Computed values

Formula	Space group	Case	Functional	Remark	Result
Cu	Fm-3m	Ni-F pair (Ni on Cu's site and F on Cu's site), 108-site supercell, 2.09 Å apart, on lattice sites 2.53 Å apart, sharing 4 host neighbours	r²SCAN	this method missed its lab check on indium's pairs in Cu and Ag	binding energy (positive if they attract) -0.114 eV
reaction RhCp(CO)2* → Rh(cyclo[CCHCHCHCH])(CO)2* + H* on Rh(100)	-	-	optB88-vdW//rev-vdW-DF2	the same calculation in rev-vdW-DF2 missed its lab check; an adsorbate's ring lies on the surface, and has nearly left its metal	activation barrier from the adsorbed reactant 0.53 eV
the first transition state in the aqueous oxidation of the Si-Sb bond of SiH2(OH)-SbH2 (a cluster model of antimony-doped silicon) by H2O2 with NH3	-	3 further explicit waters, etchant at 1 mol/L, its parts already together, multistep oxidation; at this point: Si-O forms	ωB97M-V/SMD//B3LYP-D4	-	Si-Sb Wiberg bond order (bond to the leaving group) 0.92; intrinsic atomic orbital charge on the central Si 0.88 e; intrinsic atomic orbital charge on the leaving Sb 0.12 e; Si-O Wiberg bond order (forming bond) 0.20
AlN	-	boron on the aluminum site adjacent to germanium on the aluminum site, charge 0, spin 1/2, about C1 symmetry, nucleus: N with 3 Al at 1.85 to 1.89 Å and 1 Ge at 2.03 Å, 2.03 Å from the atom with the most spin	r2SCAN on HSE06 geometries	this charge is never the stable one; in a test radical the isotropic part was over 25% off the all-electron value	isotropic ¹⁴N hyperfine coupling a 85.5 MHz; axial ¹⁴N hyperfine coupling b (A∥ = a + 2b) 7.94 MHz
zircon (ZrSiO₄)	-	aluminum on the silicon site adjacent to an oxygen monovacancy, charge 0, spin 1/2, about Cs symmetry, nucleus: Zr with 7 O at 2.07 to 2.25 Å, 3.69 Å from the atom with the most spin	r2SCAN on HSE06 geometries	-	quadrupole coupling eQVzz/h of ⁹¹Zr -45.6 MHz; net spin on the atom (in its Voronoi cell) 0.173 electrons
Ni_W–H_ad complex in free-standing monolayer 2H-WSe₂	-	-	HSE	such values missed their lab check	transition level above valence band (+1/0) 0.41 eV; transition level below conduction band (+1/0) 1.66 eV; transition level relative to the vacuum level (+1/0) -5.06 eV; transition level above valence band (0/-1) 1.22 eV; transition level below conduction band (0/-1) 0.86 eV; transition level relative to the vacuum level (0/-1) -4.26 eV
clean (-111) face of HfO₂ in the monoclinic phase	-	surface Hf atom (bonded to 6 O, and to Cl of the adsorbate; 1.3 Å below the adsorbate-free surface's top heavy atom; one of 4 alike) beside reacted PCl3 (split into Cl2P (on Hf and O) and Cl (on Hf)), coverage 0.76 per nm²	r2SCAN+rVV10	other products may be lower	shortest bond length Hf-O 2.04 Å; longest bond length Hf-O 2.19 Å; bond length Hf-Cl (to the adsorbate) 2.62 Å
α-quartz SiO₂	P3₂21, No. 154	nitrogen on the oxygen site adjacent to the fluorine interstitial, net spin 0 μB at charge 0 and 1 μB at charge -1	r²SCAN	a lower electronic state was found; such values missed their lab check	relaxation energy (charge 0, from the geometry of charge -1) 3.06 eV
tetragonal TiAl₃	I4/mmm, No. 139	freestanding 2.97 nm (112) film, D022 structure, 13 atomic layers	RPBE on rescaled r2SCAN geometries	not checked against measurements	excess energy over the bulk crystal (0 K) 0.093 eV/atom; excess energy per nominal surface area (0 K) 1.38 J/m²
amorphous In-Ga mixed oxide with a molar In-to-Ga ratio of 1:5	-	O atom (bonded to 1 In and 2 Ga; 2.63 Å from the defect) at interstitial H (charge +1; as a hydroxyl; nearest metals Ga at 2.3 Å, Ga at 2.5 Å, Ga at 2.7 Å, In at 2.9 Å and In at 3.1 Å)	HSE06 on r2SCAN geometries	such values missed their lab check; a learned potential made the glass; the sign means little, as η is near 1	quadrupole coupling C_Q of ¹⁷O -4.19 MHz
hydroxylated wurtzite ZnO(0001) (5.6 bridging OH/nm²)	-	N atom (bonded to 2 H and N, and to Zn of the surface; donating an H bond to O; one of 2 alike) of intact adsorbed N2H4, coverage 0.92 per nm²	r2SCAN ΔSCF on r2SCAN+rVV10 geometries	not checked against measurements; the slab has an unscreened polarization field; a bond of the surface opens	core-level N 1s binding-energy shift (relative to N bonded to 2 H and N in gaseous N2H4) -1.77 eV; initial-state part of the N 1s shift (relative to N bonded to 2 H and N in gaseous N2H4) 0.45 eV; final-state (screening) part of the N 1s shift (relative to N bonded to 2 H and N in gaseous N2H4) -2.22 eV
[Ca(H₂O)₈]²⁺(aq) + C₂H₄O₇P₂⁴⁻(aq) ⇌ [Ca(C₂H₄O₇P₂)(H₂O)₅]²⁻(aq) + 3 H₂O	-	ligand, in any protonation state: 1-hydroxyethane-1,1-diphosphonate	PBE0-D3(BJ)/SMD//B3LYP-D4 with 12 explicit outer waters	the same calculation in ωB97M-V/SMD missed its lab check; the method's mean absolute error on like measurements is 3.3 log units	log10 of the binding constant at 25 °C 13.5
amorphous HfO2 on amorphous SiO2	-	Hf atom (bonded to 7 O at 2.04 to 2.33 Å; 3.3 Å from the defect's centre; 0.2 Å into the amorphous HfO2 from the interface) at interstitial O (charge 0; 2.2 Å into the amorphous SiO2 from the interface) in a stack	HSE	one small model of the interface	intrinsic-atomic-orbital (IAO) charge of Hf (ground state) 1.63 e
reaction Ir(C2H4)2(acac)* → Ir(C2H4)2* + acac* on Ir(211) precovered with 1.6 acac per nm²	-	1.82 nm² cell, acac: acetylacetonate	harmonic transition-state theory on RPBE//rev-vdW-DF2	the layer has a lower arrangement that the search missed; the layer rearranges into a higher form than its reference, and a lower one may exist; the search may have missed a lower arrangement of the layer; DFT didn't follow the whole path; may be too fast, as any rise to the separated fragments isn't counted; the reactant is unbound in this method, so this means little	log10 of the forward rate constant in s⁻¹ (200 °C) 3.3; log10 of the forward rate constant in s⁻¹ (300 °C) 4.6; log10 of the forward rate constant in s⁻¹ (400 °C) 5.6
free-standing 5-cation-layer film of hexagonal P-3m1 La₂O₃ with (10-10) faces	-	indexed on a 3.9 × 3.9 × 6.1 Å cell, bare	PBEsol in Quantum ESPRESSO on r2SCAN+rVV10 geometries	not checked against measurements	surface energy (mean of both faces) 1.40 J/m²
3C-SiC (F-43m) with S on 3.12% of the C sites (1.5×10²¹ cm⁻³)	-	periodic array of neutral dopants, at the undoped r2SCAN lattice, no spin-orbit coupling	HSE06 on r2SCAN geometries	not checked against measurements	shift on doping of the lowest level into which the conduction band edge splits -0.678 eV; spectral weight of the lowest level into which the conduction band edge splits 33 %; shift on doping of the second-lowest level into which the conduction band edge splits -0.033 eV; spectral weight of the second-lowest level into which the conduction band edge splits 66 %
Ta_1 on clean MgO(100)	-	-	HSE06//r2SCAN+rVV10	the same calculation in r2SCAN+rVV10 missed its lab check on barriers; functionals disagree on its spin	hopping diffusion barrier in the easiest direction 0.672 eV
TiB2	P6/mmm	Be migration by the interstitial mechanism	PBEsol on r2SCAN geometries	not checked against measurements; may not be converged with the cell's size	solution energy at the highest saddle (against bulk Be) 6.45 eV
amorphous In-Ga mixed oxide with a molar In-to-Ga ratio of 1:2	-	In atom (neighbours O at 2.08, 2.10, 2.14, 2.14 and 2.45 Å; nearest metal Ga at 2.99 Å; 2.11 Å from the defect) at an O vacancy (charge +2; the missing O was bonded to 2 In and 1 Ga; nearest metals In at 2.1 Å, Ga at 2.2 Å, In at 2.5 Å, In at 2.9 Å and In at 3.1 Å)	HSE06 ΔSCF on r2SCAN geometries	not checked against measurements; a learned potential made the glass; includes a lasting rearrangement of the glass; without the cell's charged background, about 0.2 eV higher per unit of positive charge	core-level In 3d binding-energy shift (relative to its element's mean in the defect-free film) 0.63 eV
fluorinated rutile SnO₂(110) surface with F coverage of 9.3 nm⁻²	-	reaction Sn* + 4 F* + 3 CH3OH(g) → Sn vacancy + SnF(OCH3)3(g) + 3 HF(g) at a top Sn atom (originally bonded to 5 O and 1 F), 1.29 nm² cell	HSE06-D3(BJ)//r2SCAN+rVV10	r2SCAN+rVV10 missed its lab check on which materials etch; sensitive to the slab's thickness; the last uptake includes an O atom's return to its site	overall reaction energy per atom removed 6.49 eV
amorphous Ga-Zn mixed oxide with a molar Ga-to-Zn ratio of 5:1	-	Zn atom (bonded to 4 O; to 5 O without the defect; 3.13 Å from the defect) at an O vacancy holding one H (charge +1; as H on metal; the missing O was bonded to 3 Ga; nearest metals Ga at 1.8 Å, Ga at 2.3 Å, Ga at 3.1 Å, Zn at 3.1 Å and Ga at 3.5 Å)	LAK on r2SCAN geometries	such values missed their lab check; a learned potential made the glass	quadrupole coupling C_Q of ⁶⁷Zn 27.8 MHz
zinc-blende SiGe	F-43m	P on Ge's site next to Sb on Si's site, an ordered alloy, charge +1, spin 1/2, about C3v symmetry, nucleus: Sb with 3 Ge at 2.61 Å and 1 P at 2.76 Å, part of the defect, 2.76 Å from the atom with the most spin	r2SCAN on HSE06 geometries	-	quadrupole coupling eQVzz/h of ¹²¹Sb -118 MHz; net spin on the atom (in its Voronoi cell) 0.218 electrons
a Si vacancy with added 3 H near the interface of pseudomorphic Si0.75Ge0.25 on Si(001)	-	3.4 Å into the Si0.75Ge0.25 from interface 1	HSE	one site in one model; shallow levels aren't counted	stable charge with the Fermi level at the VBM of Si0.75Ge0.25 1 e; stable charge with the Fermi level at the CBM of Si0.75Ge0.25 -1 e
gaseous PO(OMe)2	-	name: dimethoxooxophosphorus	binary-encounter-Bethe (BEB) theory on G0W0 levels//ωB97X-D3(BJ)	this method missed its lab check	peak total electron-impact ionization cross section 13.6 Å²
amorphous La2Si2O7	-	reaction Si-O + NH3 → Si-NH2 + H-O of one molecule with one Si-O bond, at one 1.63 Å bond picked for a low transition state, with the attacked Si bonded to 4 O, and the leaving O to 1 Si and 2 La at angles of 100° and 130° to the bond, in the product	r2SCAN+rVV10	a learned potential made the glass; other bonds change too	Bader charge of the attacked Si 3.18 e; Bader charge of the leaving O -1.34 e; Bader charge of the molecule's N -1.60 e; Bader charge of the transferred H 0.63 e
Zn–S bond cleavage in Zn(OH)(H₂O)₂-SH (a cluster model of ZnS) by HF in aqueous solution	-	3 further explicit waters, etchant at 1 mol/L, a path on which the metal first binds the new group	PBE0-D3(BJ)/SMD//B3LYP-D4	this method missed its lab check; the metal has fewer neighbors than in many solids, so may react far more easily than its film; the metal may hold too few waters; ωB97M-V's barriers on metals are below measured ones	Gibbs energy barrier at 25 °C (largest rise from the reactants or any minimum reached first) 72.8 kJ/mol; log10 of the Eyring rate per bond in s⁻¹ (25 °C, 1 mol/L of etchant) 0.0
α-Al₂O₃	-	carbon on the aluminum site adjacent to calcium on the aluminum site, charge -3, spin 1/2, about C1 symmetry, nucleus: Ca with 6 O at 2.06 to 2.40 Å and 1 C at 2.75 Å, part of the defect, 2.75 Å from the atom with the most spin	HSE	the isotropic part lacks core polarization	principal ⁴³Ca hyperfine value (smallest in size) 0.33 MHz; principal ⁴³Ca hyperfine value (middle in size) 0.64 MHz; principal ⁴³Ca hyperfine value (largest in size) 0.82 MHz
O-site N in amorphous Ga-Zn mixed oxide ([Ga]:[Zn] = 1:1)	-	at an O site originally bonded to Ga at 1.85 Å, Ga at 1.89 Å, Zn at 1.97 Å	HISS	a learned potential made the glass; not checked against measurements, and a related check on crystals missed; one site in one model; includes a lasting rearrangement of the glass	transition level below conduction band (+1/-1) 2.02 eV; transition level above valence band (+1/-1) 1.74 eV
adsorbate-free Ta(110) surface	-	ordered monolayer of the thiol C6H5F9S (R-SH → RS* + ½ H2, R = 1H,1H,2H,2H-perfluorohexyl), 3.72 molecules per nm², 2 per cell	optB88-vdW on rev-vdW-DF2 geometries	this kind of calculation missed its lab check; such changes were mostly too negative; noisy by about 0.05 eV	change in work function on coating -0.43 eV
Si-site Au complexed with H in the vicinity of the Si(001)–Si₄O₅N₂ interface	-	3.4 Å into the Si from interface 1	r²SCAN	one site in one model; not checked against measurements	passivation reaction energy (negative if exothermic) exchanging atoms with H2 molecules (Fermi level at mid-gap of Si) -0.07 eV
Ge	-	substitutional gallium impurity adjacent to a substitutional silicon impurity, at the measured lattice, charge -1, C3v symmetry, atom: the defect's Si, with 1 Ga and 3 Ge as neighbours	r²SCAN	-	on-site force constant (stiffest axis, with all other atoms held) 12.9 eV/Å²; on-site force constant (middle axis, with all other atoms held) 12.2 eV/Å²; on-site force constant (softest axis, with all other atoms held) 12.2 eV/Å²
Al(CH₃)₃Cl* → Al(CH₃)₃* + Cl* on η2-CuAl(001) (Al/Cu-terminated, axis convention b < c < a)	-	-	harmonic transition-state theory on optB88-vdW//rev-vdW-DF2	the same calculation in rev-vdW-DF2 missed its lab check on barriers; the saddle has no imaginary mode on a rigid slab; an earlier saddle may be higher	log10 of the forward rate constant in s⁻¹ (200 °C) 9.5; log10 of the forward rate constant in s⁻¹ (300 °C) 9.9; log10 of the forward rate constant in s⁻¹ (400 °C) 10.1; log10 of the backward rate constant in s⁻¹ (300 °C, per site at unit coverages) 8.2